Computed values

Fe₂Co₅AlB₂ (P4/mbm) by r2SCAN + spin-orbit coupling → μ_orb of Fe (spins ∥ c) 0.049 μ_B, μ_orb of Fe (spins ∥ a) 0.052 μ_B
MnAlGe (manganese aluminum germanide) (Amm2) by r2SCAN + spin-orbit coupling → μ_orb of Mn (spins ∥ c) 0.020 μ_B, μ_orb of Mn (spins ∥ a) 0.020 μ_B
NbMnCoPt (Pmmm) by r2SCAN + spin-orbit coupling → μ_orb of Mn (spins ∥ c) 0.004 μ_B, μ_orb of Co (spins ∥ c) 0.043 μ_B, μ_orb of Pt (spins ∥ c) 0.001 μ_B, Mn orbital magnetic moment (spin quantization axis along b) 0.021 μ_B
α-chromium(III) oxyhydroxide (R3m) by r2SCAN + spin-orbit coupling → Cr orbital moment for magnetization along [−0.26 −0.13 1] -0.024 μ_B
MnNiRhSn (I-4m2) by r2SCAN + spin-orbit coupling → μ_orb of Mn (spins ∥ c) 0.023 μ_B, μ_orb of Rh (spins ∥ c) 0.022 μ_B, μ_orb of Mn (spins ∥ a) 0.019 μ_B, μ_orb of Rh (spins ∥ a) 0.012 μ_B
KFe(SO₄)₂ (ferric potassium sulfate) (C2/m) by r2SCAN + spin-orbit coupling → Fe orbital moment for magnetization along [0.85 −0.26 1] 0.016 μ_B, Fe orbital moment for magnetization along [−0.96 1 0.97] 0.015 μ_B
K₆MnSe₄ (P6₃mc) by r2SCAN + spin-orbit coupling → μ_orb of Mn (spins ∥ c) 0.014 μ_B, μ_orb of Mn (spins ∥ a) 0.013 μ_B
Co2RuZnN (P4/mmm) by r2SCAN + spin-orbit coupling → μ_orb of Co (spins ∥ c) 0.024 μ_B
VNiRhIr (Pmmm) by r2SCAN + spin-orbit coupling → μ_orb of Rh (spins ∥ a) 0.030 μ_B, μ_orb of Ir (spins ∥ a) 0.035 μ_B
HfMn2SiC (Cmcm) by r2SCAN + spin-orbit coupling → μ_orb of Hf (spins ∥ c) 0.011 μ_B, μ_orb of Mn (spins ∥ c) 0.023 μ_B, μ_orb of Mn (spins ∥ a) 0.024 μ_B
MoCrRh4 (Amm2) by r2SCAN + spin-orbit coupling → Cr orbital moment for magnetization along [0 1 0.93] 0.007 μ_B, Cr orbital moment for magnetization along [0 1 −0.04] 0.013 μ_B
ScFe5Ga7 (Imm2) by r2SCAN + spin-orbit coupling → μ_orb of Sc (spins ∥ c) -0.007 μ_B, μ_orb of Sc (spins ∥ a) -0.015 μ_B